Computed values

monoclinic NiPdGe2 (P2_1/m, No. 11), -1.5% uniaxial strain along [010]
functional: PBEsol
lattice constant a: 5.552 Å
length of lattice vector b: 3.456 Å
c-axis length: 6.034 Å
D_calc: 8.902 g/cm^3
mean NN distance: 2.387 Å
shortest Pd–X distance (X in the first shell): 2.489 Å

tetragonal Sn4PbSe5 (I4/mmm, No. 139), -1.6% biaxial strain in the (001) plane
functional: PBEsol
lattice constant a: 4.159 Å
c-axis length: 29.98 Å
D_calc: 6.898 g/cm^3
mean NN distance: 2.941 Å
shortest Sn–X distance (X in the first shell): 2.941 Å
distance from Sn to its farthest first-shell neighbor: 3.011 Å

tetragonal Ru2Sr3O7, -3% uniaxial strain along [110]
functional: PBEsol
lattice constant a: 3.836 Å
c-axis length: 20.74 Å
D_calc: 6.281 g/cm^3
mean NN distance: 2.096 Å
shortest O–X distance (X in the first shell): 1.918 Å
distance from O to its farthest first-shell neighbor: 2.048 Å
measured: unstrained Ru2Sr3O7 (Sr3Ti2O7 type, I4/mmm): a = 3.89, c = 20.552 Å

NbPt2S2Te4 (P3m1), -1% biaxial strain in the (0001) plane
functional: PBE+D3(BJ)
lattice constant a: 3.757 Å
c-axis length: 16.50 Å
D_calc: 8.705 g/cm^3
mean NN distance: 2.601 Å
shortest S–X distance (X in the first shell): 2.473 Å
distance from S to its farthest first-shell neighbor: 2.527 Å

tetragonal CdPbTe2 (P4/mmm, No. 123), at 1.5 GPa
functional: r2SCAN
lattice constant a: 4.427 Å
c-axis length: 6.241 Å
D_calc: 7.802 g/cm^3
mean NN distance: 3.121 Å
Te-site bond length averaged over the 6 nearest neighbours: 3.127 Å

tetragonal Al4Au4ZrBa (P4mm, No. 99)
functional: PBE
lattice constant a: 4.409 Å
c-axis length: 10.67 Å
D_calc: 9.004 g/cm^3
mean NN distance: 2.693 Å
shortest Zr–X distance (X in the first shell): 3.293 Å
distance from Zr to its farthest first-shell neighbor: 3.348 Å

AlSiGeTaO8 (I-4m2)
functional: r2SCAN
lattice constant a: 6.256 Å
c-axis length: 6.169 Å
D_calc: 6.006 g/cm^3
mean NN distance: 1.727 Å

ZrAl2Sn (Pmm2)
functional: PBE
lattice constant a: 3.074 Å
length of lattice vector b: 5.080 Å
c-axis length: 5.177 Å
D_calc: 5.421 g/cm^3
mean NN distance: 2.969 Å

tetragonal ZnAgMn6N2 (P4/mmm, No. 123), +2% uniaxial strain along [110]
functional: LDA
lattice constant a: 3.745 Å
c-axis length: 7.522 Å
D_calc: 8.361 g/cm^3
mean NN distance: 2.017 Å
shortest Mn–X distance (X in the first shell): 1.865 Å
distance from Mn to its farthest first-shell neighbor: 1.896 Å

orthorhombic Co2VTi (Pmm2, No. 25), +2.4% biaxial strain in the (001) plane
functional: PBE
lattice constant a: 2.768 Å
length of lattice vector b: 4.252 Å
c-axis length: 4.309 Å
D_calc: 7.093 g/cm^3
mean NN distance: 2.485 Å
shortest Ti–X distance (X in the first shell): 2.481 Å

cubic TiNi4GeO8 (F-43m, No. 216)
functional: PBEsol
lattice constant a: 8.235 Å
D_calc: 5.748 g/cm^3
mean NN distance: 1.879 Å
shortest Ge–X distance (X in the first shell): 1.805 Å
distance from Ge to its farthest first-shell neighbor: 1.805 Å

GaAlNP (Pmm2), -0.5% uniaxial strain along [100]
functional: PBE
lattice constant a: 3.492 Å
length of lattice vector b: 3.573 Å
c-axis length: 4.962 Å
D_calc: 3.800 g/cm^3
mean NN distance: 2.081 Å
shortest N–X distance (X in the first shell): 1.971 Å

hexagonal Al2Ni2Si (P6_3/mmc, No. 194)
functional: PBE
lattice constant a: 3.757 Å
c-axis length: 11.63 Å

trigonal TaSi3C2Ge2 (P3m1, No. 156), at 15 GPa
functional: PBEsol
lattice constant a: 2.968 Å
c-axis length: 13.58 Å
D_calc: 6.964 g/cm^3
mean NN distance: 2.058 Å
Ta-site bond length averaged over the 10 nearest neighbours: 2.822 Å

hexagonal Ni2RhTi (P6_3/mmc, No. 194)
functional: PBE
lattice constant a: 5.288 Å
c-axis length: 12.61 Å

hexagonal ReMoS4 (P-6m2, No. 187)
functional: rev-vdW-DF2
lattice constant a: 3.171 Å
c-axis length: 12.15 Å
D_calc: 6.437 g/cm^3
mean NN distance: 2.408 Å